DFT results

Within r2SCAN shifted to the HSE06 gap, the rubidium strontium lead fluoride Rb3SrPb2F9 [P-3m1] is found to have an optical absorption edge at 1 μm⁻¹ (direct transitions only) of 4.97 eV, a calculated absorption onset relative to the band gap of 0.05 eV, an optical absorption edge at 10 μm⁻¹ (direct transitions only) of 5.37 eV, an optical absorption coefficient for vertical transitions at a wavelength of 589 nm of 0.00 per μm and a limiting efficiency of a 0.5-micrometre-thick solar cell based on the direct absorption spectrum of 0.0 %.
Within r2SCAN+U, CsNaFeO3 [Cmcm] is found to have a calculated smallest valence-to-conduction band separation at the same k-point of 0.37 eV.
Within r2SCAN+rVV10 shifted to the HSE06 gap, CmAt2 [R3m] is found to have a calculated absorption onset relative to the band gap of 0.88 eV, an optical absorption edge at 10 μm⁻¹ (direct transitions only) of 1.75 eV, an optical absorption coefficient for vertical transitions at a wavelength of 589 nm of 13 per μm and a limiting efficiency of a 0.5-micrometre-thick solar cell based on the direct absorption spectrum of 9.9 %.
VO2F [Cc] was studied in HSE06 hybrid DFT, where its calculated smallest valence-to-conduction band separation at the same k-point equals 3.23 eV and its calculated energy gap including spin-orbit interaction equals 3.17 eV.
Within r2SCAN+U, the indium chromium chloride InCrCl3 [Pm-3m] is found to have a dNN(Cr–Cl) of 2.48 Å and a dNN(In–Cl) of 3.50 Å.
Sc4Ni3Rh intermetallic [Pmmm] was studied in r2SCAN meta-GGA, where its modulus of rigidity (G) equals 50.9 GPa, its E-modulus equals 134 GPa, its Poisson's ratio equals 0.32, its density ρ equals 6.00 g cm⁻³, its inverse volume compressibility equals 124 GPa and its A^U equals 0.04.
Within r2SCAN+U shifted to the HSE06 gap, Mg30ZnFeO32 [P4/mmm] is found to have a real part of the refractive index at 589 nm with the electric field perpendicular to c of 1.75 and an index of refraction for c-polarized light (589 nm) of 1.76.
Within r2SCAN+rVV10, Y8SiBi5 [I-4] is found to have a density of states at the Fermi energy of 0.48 per eV per atom.